Computed values

## O vacancy complexed with NH near the a-Al2O3/β-Ga2O3(-201) heterointerface, 1.1 Å into the a-Al2O3 from interface 1
HSE06 hybrid DFT results
remark: one site in one model; one charge is only metastable; the glass itself may hold the carrier; the passivant doesn't stay bonded at the defect; includes a wider rearrangement of the stack; this method missed its lab check
ε(+4/+3) − E_VBM(β-Ga2O3): 0.32 eV